DFT results

- orthorhombic ordered In0.75Ga0.25P0.75As0.25 in Amm2, neutral gallium antisite on the arsenic site (GaAs), 32-site supercell: PBEsol (remark: doubtful: the moment doesn't fit the electron count, so bands are partly filled on this k-mesh) net spin moment of the cell 0.555 μB, largest spin moment on one atom 0.062 μB